According to r2SCAN meta-GGA, amorphous Al82Sr13Zr5 oxide (remark: a learned potential made the glass) has a static dielectric constant of 9.40.
According to r2SCAN meta-GGA, non-crystalline Hf₀.₄₇Ti₀.₂₇Al₀.₂₆O₁.₈₇ (remark: a learned potential made the glass) has a static dielectric constant of 18.5.
At the r2SCAN meta-GGA level, amorphous Ti61Hf26Nb13 oxide (remark: a learned potential made the glass) shows a static dielectric constant of 23.8.
At the r2SCAN meta-GGA level, amorphous In55Sn45 oxide (remark: a learned potential made the glass) shows a static dielectric constant of 15.1.
According to r2SCAN meta-GGA, non-crystalline Ga₀.₂₈Ge₀.₁₆Te₀.₅₆ (remark: a learned potential made the glass) has a static dielectric constant of 19.4.
According to r2SCAN meta-GGA, non-crystalline Hf₀.₅₄Lu₀.₃₂Si₀.₁₄O₁.₈₄ (remark: a learned potential made the glass) has a static dielectric constant of 15.8.
At the r2SCAN meta-GGA level, amorphous Si51Ba35B14 oxide (remark: a learned potential made the glass) shows a static dielectric constant of 8.81.
At the r2SCAN meta-GGA level, non-crystalline SiAlOxNy (Si:Al = 78:22, O:N = 49:51) (remark: a learned potential made the glass) shows a static dielectric constant of 7.53.
At the r2SCAN meta-GGA level, amorphous Zn77Zr23 oxide (remark: a learned potential made the glass) shows a static dielectric constant of 15.7.
According to r2SCAN meta-GGA, amorphous Zr65Si21Mg14 oxide (remark: a learned potential made the glass) has a static dielectric constant of 16.8.
According to r2SCAN meta-GGA, non-crystalline Si₀.₆₈Al₀.₃₂O₁.₈₄ (remark: a learned potential made the glass) has a static dielectric constant of 4.53.
According to r2SCAN meta-GGA, non-crystalline SiMgOxNy (Si:Mg = 93:7, O:N = 55:45) (remark: a learned potential made the glass) has a static dielectric constant of 7.16.